Calculated properties

orthorhombic TiWSi4 (space group No. 22) by GGA-PBE → ΔH_f -0.43 eV/atom
orthorhombic CoPd2Ni (space group No. 65) by PET-OMat-S (machine-learned potential) → ΔH_f 0.05 eV/atom